Simulation summary

Within r²SCAN+rVV10, C15H7NO3 (P21) is found to have an energy spacing of the two uppermost valence bands of 0.00 eV.
Within r²SCAN, Na3ZnB5O10 (P21/c) is found to have an energy spacing of the two uppermost valence bands of 0.00 eV.
Within r²SCAN, Ra(OH)2·H2O (P21/m) is found to have an energy spacing of the two uppermost valence bands of 0.00 eV.
Rb2Na2OsO6 (C2/m) was studied in r²SCAN, where its energy spacing of the two uppermost valence bands equals 0.05 eV.
C9H19O4PSi (P21) was studied in r²SCAN+rVV10, where its energy spacing of the two uppermost valence bands equals 0.00 eV.
Within r²SCAN, Ag2AlSbS4 (P1) is found to have an energy spacing of the two uppermost valence bands of 0.33 eV.
ferroelectric RDP (RbH2PO4) was studied in r²SCAN, where its energy spacing of the two uppermost valence bands equals 0.00 eV.
Within r²SCAN, Li3CuV4O12 (C2) is found to have an energy spacing of the two uppermost valence bands of 0.36 eV.
Within r²SCAN+rVV10, C12H10ClFN2O2 (P-1) is found to have an energy spacing of the two uppermost valence bands of 0.03 eV.
LiYHfS4 (Imma) was studied in r²SCAN, where its energy spacing of the two uppermost valence bands equals 0.06 eV.
Li6PbI8 (Fm-3m) was studied in r²SCAN+rVV10, where its energy spacing of the two uppermost valence bands equals 0.56 eV.
TlRe3Se4Cl2 (P-1) was studied in r²SCAN+rVV10, where its energy spacing of the two uppermost valence bands equals 0.00 eV.
RbAg3SeS (C2/m) was studied in r²SCAN, where its energy spacing of the two uppermost valence bands equals 0.05 eV.
LaYIn2Se4 (P2/m) was studied in r²SCAN+rVV10, where its energy spacing of the two uppermost valence bands equals 0.73 eV.
Within r²SCAN, Na5SnAs3 (P21/c) is found to have an energy spacing of the two uppermost valence bands of 0.00 eV.
Within r²SCAN+rVV10, whewellite (CaC2O4·H2O) is found to have an energy spacing of the two uppermost valence bands of 0.00 eV.
CsYBeF6 (P21/m) was studied in r²SCAN, where its energy spacing of the two uppermost valence bands equals 0.00 eV.
Within r²SCAN, RhVO4 (I41md) is found to have an energy spacing of the two uppermost valence bands of 0.64 eV.
kesterite Cu2ZnSnS4 was studied in r²SCAN, where its energy spacing of the two uppermost valence bands equals 0.00 eV.
Zn2AsI (I-42d) was studied in r²SCAN+rVV10, where its energy spacing of the two uppermost valence bands equals 0.00 eV.
Within r²SCAN+rVV10, RbBeScSe3 (Cmcm) is found to have an energy spacing of the two uppermost valence bands of 0.17 eV.
Rb2KNaCl4 (Imma) was studied in r²SCAN+rVV10, where its energy spacing of the two uppermost valence bands equals 0.00 eV.
K3Tl(SeO4)2 (P-3m1) was studied in r²SCAN, where its energy spacing of the two uppermost valence bands equals 0.51 eV.
Within r²SCAN, Na3PrPm2S6 (C2/m) is found to have an energy spacing of the two uppermost valence bands of 0.00 eV.